r²SCAN predicts that the recoil ejection of HfF from the surface of initially bare amorphous HfO2, then modified (added HF: 0.8 per nm²) (kick along the outward normal to the group HfF as a whole, which has 5 Hf-O bonds to the surface and whose Hf lies 2.00 Å below the highest atom, 1.19 nm² cell at 0 K) (remark: a learned potential made the glass) has a mean Hf–O anchoring bond length, pre-kick of 2.14 angstrom, a length of the group's internal Hf-F bond before the kick of 1.91 angstrom, a Q_Bader(group) before recoil of 1.96 e, a net atomic charge from Bader analysis of the Hf atom about to be kicked of 2.66 e and an average QTAIM charge of the O atoms directly bonded to it before the impulse of -1.31 e.